When a H interstitial defect next to a C-for-O substitution in hafnium oxide (HfO2) (Pca21) (charge -3, at a 4-fold site of O, C1 symmetry, local vibrational mode: the 4th highest of 4) is calculated with DFT (r2SCAN), the proportion of the vibrational mode's kinetic energy localised on the carbon of the defect is 0.78.
We ran DFT (r2SCAN) on an O interstitial defect next to a Ga-for-Si substitution in 4H-SiC (P63mc) (4H polytype, charge +1, Cs symmetry, local vibrational mode: the 3rd highest of 3, mainly a stretch of Si-O, in a phonon gap) and found that its proportion of the vibrational mode's kinetic energy localised on the oxygen of the defect is 0.27, its fraction of the mode's kinetic energy on a Si atom 1.69 Å from the defect's O atom is 0.23, its fraction of the mode's kinetic energy on a C atom 1.31 Å from the defect's O atom is 0.08, its fractional contribution to the mode kinetic energy from a C atom in the neighbourhood of the defect is 0.06 and its angle between the c axis and the displacement of the defect O atom is 14 deg.
When a N-for-O substitution next to a Mg-for-Al substitution in rhombohedral perovskite LaAlO3 (charge +3, C1 symmetry, local vibrational mode: the 2nd highest of 2 found about its light atoms, mainly a stretch of O-N) is calculated with DFT (r2SCAN) (remark: the defect has a further local mode, which wasn't calculated), the proportion of the vibrational mode's kinetic energy localised on the nitrogen of the defect is 0.57, the normalized kinetic energy distribution (KED) weight in the mode for a neighboring O atom 1.37 Å away from the defect's N is 0.30, the normalized kinetic energy distribution (KED) weight in the mode for a neighboring O atom 1.34 Å away from the defect's N is 0.08 and the angle between the c axis and the displacement of the defect N atom is 82 deg.
When an In-site vacancy next to a N-for-O substitution in c-In2O3 (charge +4, C1 symmetry, local vibrational mode: the 5th highest of 6 found about its light atoms, mostly of atoms other than the defect's N) is calculated with DFT (r2SCAN) (remark: further local modes may be missing), the normalized kinetic energy distribution (KED) weight in the mode for a neighboring O atom 1.30 Å away from the defect's N is 0.48, the normalized kinetic energy distribution (KED) weight in the mode for a neighboring O atom 1.23 Å away from the defect's N is 0.24, the normalized kinetic energy distribution (KED) weight in the mode for a neighboring O atom 1.24 Å away from the defect's N is 0.20 and the proportion of the vibrational mode's kinetic energy localised on the nitrogen of the defect is 0.08.
When a H interstitial defect next to an O-site vacancy in α-Al2O3 (R-3c) (charge -1, C1 symmetry, local vibrational mode: the 2nd highest of 3, a bend or wag of H across its bonds to Al and Al) is calculated with DFT (r2SCAN), the proportion of the vibrational mode's kinetic energy localised on the hydrogen of the defect is 0.91, the fractional contribution to the mode kinetic energy from an O atom in the neighbourhood of the defect is 0.03 and the angle between the c axis and the displacement of the defect H atom is 60 deg.
We ran DFT (r2SCAN) on an O interstitial defect next to a Si-site vacancy in beta-Si3N4 (charge +3, C1 symmetry, local vibrational mode: the only one, mostly of atoms other than the defect's O) and found that its normalized kinetic energy distribution (KED) weight in the mode for a neighboring N atom 1.39 Å away from the defect's O is 0.58, its normalised kinetic energy distribution (KED) weight of the N atom contributing more to the mode out of 2 nearby is 0.18 and its fraction of the mode's kinetic energy on a nearby N atom (smaller contribution of 2 such atoms) is 0.12.
When a H interstitial defect in α-BeO (charge -1, C3v symmetry, local vibrational mode: the 2nd highest of 2) is calculated with DFT (r2SCAN), the proportion of the vibrational mode's kinetic energy localised on the hydrogen of the defect is 0.95 and the angle between the c axis and the displacement of the defect H atom is 0 deg.
When a H interstitial defect next to a N-for-As substitution in zinc blende GaAs (F-43m) (charge +1, C3v symmetry, local vibrational mode: the highest of 4, mainly a stretch of N-H) is calculated with DFT (r2SCAN), the proportion of the vibrational mode's kinetic energy localised on the hydrogen of the defect is 0.94, the proportion of the vibrational mode's kinetic energy localised on the nitrogen of the defect is 0.07 and the vibration angle of the defect's H atom from a ⟨111⟩ direction is 0 deg.
We ran DFT (r2SCAN) on interstitial B in zinc-blende SiGe (F-43m) (an ordered alloy, charge +1, C3v symmetry, local vibrational mode: the 2nd highest of 3 found about its light atoms, mostly of atoms other than the defect's B, in a phonon gap) (remark: the structure may be metastable in r2SCAN; further local modes may be missing) and found that its fraction of the mode's kinetic energy on a Si atom 2.02 Å from the defect's B atom is 0.53, its fraction of the mode's kinetic energy on a Ge atom 2.15 Å from the defect's B atom is 0.11, its proportion of the vibrational mode's kinetic energy localised on the boron of the defect is 0.05, its squared amplitude of the normalized mass-weighted eigenvector on a Ge atom 2.34 Å from the defect B, largest of 3 such values is 0.04, its 2nd highest kinetic energy distribution (KED) fraction among the 3 germanium atoms 2.34 Å from the defect's boron is 0.04 and its 3rd largest fractional contribution to the mode kinetic energy among the 3 Ge neighbors 2.34 Å away from the B of the defect is 0.04.
We ran DFT (r2SCAN) on a H interstitial defect next to a Mg-for-Hf substitution in hafnium zirconium oxide (HfZrO4) (Pc) (polar orthorhombic phase, Hf and Zr in alternate (001) planes, charge -1, C1 symmetry, local vibrational mode: the highest of 2, mainly a stretch of O-H) and found that its proportion of the vibrational mode's kinetic energy localised on the hydrogen of the defect is 0.94 and its normalized kinetic energy distribution (KED) weight in the mode for a neighboring O atom 0.97 Å away from the defect's H is 0.06.
When C on S's site next to interstitial H in 2H-WS2 (P63/mmc) (2H polytype, at the measured lattice, charge -1, C3v symmetry, local vibrational mode: the highest of 4, mainly a stretch of C-H) is calculated with DFT (r2SCAN), the proportion of the vibrational mode's kinetic energy localised on the hydrogen of the defect is 0.92, the proportion of the vibrational mode's kinetic energy localised on the carbon of the defect is 0.08 and the angle between the c axis and the displacement of the defect H atom is 0 deg.
We ran DFT (r2SCAN) on Si on Zr's site next to interstitial O in monoclinic ZrO2 (P21/c) (charge 0, at a 3-fold site of O, C1 symmetry, local vibrational mode: the 2nd highest of 2, mainly a stretch of O-Si) (remark: the structure may be metastable in r2SCAN) and found that its normalized kinetic energy distribution (KED) weight in the mode for a neighboring O atom 1.66 Å away from the defect's Si is 0.69, its proportion of the vibrational mode's kinetic energy localised on the silicon of the defect is 0.15, its fraction of the mode's kinetic energy on one O atom 1.45 Å from the defect O atom is 0.04, its proportion of the vibrational mode's kinetic energy localised on the oxygen of the defect is 0.03 and its normalized kinetic energy distribution (KED) weight in the mode for a neighboring O atom 1.79 Å away from the defect's Si is 0.03.
We ran DFT (r2SCAN) on a H interstitial defect next to a H interstitial defect in α-Ge (at the measured lattice, charge 0, Cs symmetry, local vibrational mode: the 2nd highest of 4, mainly a rattling of the whole H2 molecule) (remark: the cell may be too small; less sure, as it changed much in a smaller cell) and found that its KE(H)/KE(mode) for one of the defect's two H atoms is 0.60, its fractional contribution to the mode's kinetic energy from the defect's other hydrogen atom is 0.39 and its angle of the mode eigenvector to a ⟨110⟩ axis at one of the defect's two hydrogen atoms is 15 deg.
We ran DFT (r2SCAN) on N on P's site next to a vacancy of P in zinc-blende InP (F-43m) (charge +3, Cs symmetry, local vibrational mode: the 3rd highest of 3) and found that its proportion of the vibrational mode's kinetic energy localised on the nitrogen of the defect is 0.91 and its vibration angle of the defect's N atom from a ⟨111⟩ direction is 4 deg.
We ran DFT (r2SCAN) on a N interstitial defect in wurtzite ZnO (charge 0, Cs symmetry, local vibrational mode: the 3rd highest of 3, in a phonon gap) and found that its normalized kinetic energy distribution (KED) weight in the mode for a neighboring O atom 1.37 Å away from the defect's N is 0.34, its proportion of the vibrational mode's kinetic energy localised on the nitrogen of the defect is 0.23, its higher of the kinetic energy distribution (KED) fractions for the 2 zinc atoms 1.93 Å from the defect's nitrogen is 0.14, its mode KE fraction on one Zn at 1.93 Å from defect N (lower of 2 values) is 0.12 and its angle between the c axis and the displacement of the defect N atom is 51 deg.
We ran DFT (r2SCAN) on Cl on S's site next to interstitial H in 2H-MoS2 (P63/mmc) (2H polytype, at the measured lattice, charge 0, Cs symmetry, local vibrational mode: the highest of 5, mainly a stretch of Mo-H) and found that its proportion of the vibrational mode's kinetic energy localised on the hydrogen of the defect is 0.99 and its angle between the c axis and the displacement of the defect H atom is 42 deg.
We ran DFT (r2SCAN) on a substitutional In dopant next to a substitutional B dopant in diamond cubic Si (charge -1, C3v symmetry, local vibrational mode: the only one, 2-fold degenerate) and found that its proportion of the vibrational mode's kinetic energy localised on the boron of the defect is 0.79, its squared amplitude of the normalized mass-weighted eigenvector on a Si atom 2.04 Å from the defect B, largest of 3 such values is 0.07, its 2nd highest kinetic energy distribution (KED) fraction among the 3 silicon atoms 2.04 Å from the defect's boron is 0.07 and its 3rd largest fractional contribution to the mode kinetic energy among the 3 Si neighbors 2.04 Å away from the B of the defect is 0.07.
We ran DFT (r2SCAN) on Si on Ga's site next to a vacancy of Ga in InGaZnO4 (P2/m) (Ga and Zn ordered in rows, charge -2, C1 symmetry, local vibrational mode: the 4th highest of 4, mainly a stretch of O-Si) and found that its normalized kinetic energy distribution (KED) weight in the mode for a neighboring O atom 1.68 Å away from the defect's Si is 0.39, its proportion of the vibrational mode's kinetic energy localised on the silicon of the defect is 0.31, its normalized kinetic energy distribution (KED) weight in the mode for a neighboring O atom 1.67 Å away from the defect's Si is 0.18 and its normalized kinetic energy distribution (KED) weight in the mode for a neighboring O atom 1.65 Å away from the defect's Si is 0.04.
When a H interstitial defect next to a P-for-N substitution in wurtzite GaN (charge -1, Cs symmetry, local vibrational mode: the highest of 3, mainly a stretch of Ga-H) is calculated with DFT (r2SCAN), the proportion of the vibrational mode's kinetic energy localised on the hydrogen of the defect is 0.98 and the angle between the c axis and the displacement of the defect H atom is 71 deg.
When a Si-for-Al substitution next to an O-for-As substitution in zinc blende AlAs (F-43m) (charge +1, C3v symmetry, local vibrational mode: the 2nd highest of 5, mostly of atoms other than the defect's O and Si) is calculated with DFT (r2SCAN) (remark: may lie within the host's longitudinal optical band), the fraction of the mode's kinetic energy on an Al atom 1.92 Å from the defect's O (largest fraction among 3 such atoms) is 0.24, the mode kinetic energy fraction on Al at 1.92 Å from the defect O atom (2nd highest value among 3 such neighbors) is 0.24, the mode kinetic energy fraction on Al at 1.92 Å from the defect O atom (3rd highest value among 3 such neighbors) is 0.24 and the proportion of the vibrational mode's kinetic energy localised on the oxygen of the defect is 0.07.
When interstitial Si in α-quartz SiO2 (charge +4, C1 symmetry, local vibrational mode: the only one found about its light atoms, mostly of atoms other than the defect's Si, in a phonon gap) is calculated with DFT (r2SCAN) (remark: further local modes may be missing), the mode kinetic energy fraction on O at 1.75 Å from the defect Si atom (higher value of 2 such neighbors) is 0.46 and the proportion of the vibrational mode's kinetic energy carried by an O neighbour 1.75 Å away from the Si of the defect (lesser share of 2 such neighbours) is 0.40.
When a H interstitial defect next to a Li-for-Ga substitution in monoclinic Ga2O3 (charge -1, at a 4-fold site of Ga, Cs symmetry, local vibrational mode: the 2nd highest of 2, a bend or wag of H across its bond to O) is calculated with DFT (r2SCAN) (remark: may lie within the host's longitudinal optical band), the proportion of the vibrational mode's kinetic energy localised on the hydrogen of the defect is 0.61, the mode kinetic energy fraction on O at 1.81 Å from the defect Li atom (higher value of 2 such neighbors) is 0.09, the proportion of the vibrational mode's kinetic energy carried by an O neighbour 1.81 Å away from the Li of the defect (lesser share of 2 such neighbours) is 0.06, the proportion of the vibrational mode's kinetic energy localised on the lithium of the defect is 0.05 and the fractional contribution to the mode kinetic energy from an O atom in the neighbourhood of the defect is 0.02.
When a H interstitial defect in rutile GeO2 (charge +1, Cs symmetry, local vibrational mode: the highest of 4, mainly a stretch of O-H) is calculated with DFT (r2SCAN), the proportion of the vibrational mode's kinetic energy localised on the hydrogen of the defect is 0.94, the normalized kinetic energy distribution (KED) weight in the mode for a neighboring O atom 0.99 Å away from the defect's H is 0.06 and the angle between the c axis and the displacement of the defect H atom is 90 deg.
When a H interstitial defect in cubic BN (charge +1, Cs symmetry, local vibrational mode: the 2nd highest of 2, a bend or wag of H across its bond to N) is calculated with DFT (r2SCAN), the proportion of the vibrational mode's kinetic energy localised on the hydrogen of the defect is 0.75, the normalized kinetic energy distribution (KED) weight in the mode for a neighboring N atom 1.00 Å away from the defect's H is 0.11, the fraction of the mode's kinetic energy on a B atom 1.40 Å from the defect's H atom is 0.09 and the vibration angle of the defect's H atom from a ⟨100⟩ direction is 11 deg.
When a vacancy of O next to interstitial H in rutile SnO2 (P42/mnm) (charge +1, C2v symmetry, local vibrational mode: the 2nd highest of 3) is calculated with DFT (r2SCAN) (remark: the H fills the vacancy), the proportion of the vibrational mode's kinetic energy localised on the hydrogen of the defect is 0.80, the normalized kinetic energy distribution (KED) weight in the mode for a neighboring O atom 2.56 Å away from the defect's H is 0.02 and the angle between the c axis and the displacement of the defect H atom is 0 deg.
We ran DFT (r2SCAN) on interstitial H next to interstitial H in anatase TiO2 (I41/amd) (charge +2, C2h symmetry, local vibrational mode: the highest of 4, shared by the defect's H and H) and found that its KE(H)/KE(mode) for one of the defect's two H atoms is 0.70, its fractional contribution to the mode's kinetic energy from the defect's other hydrogen atom is 0.25, its normalized kinetic energy distribution (KED) weight in the mode for a neighboring O atom 0.98 Å away from the defect's H is 0.04 and its angle of the mode eigenvector to the crystallographic c axis at one of the defect's two hydrogen atoms is 84 deg.
When an O-site vacancy next to Si on the Hf site in HfSiO4 (I41/amd) (charge +2, Cs symmetry, local vibrational mode: the highest of 5, mostly of atoms other than the defect's Si, in a phonon gap) is calculated with DFT (r2SCAN), the fractional contribution to the mode kinetic energy from an O atom in the neighbourhood of the defect is 0.03, the fraction of the mode's kinetic energy on a nearby Si atom (smaller contribution of 2 such atoms) is 0.03 and the proportion of the vibrational mode's kinetic energy carried by an O neighbour 1.89 Å away from the Si of the defect (lesser share of 2 such neighbours) is 0.03.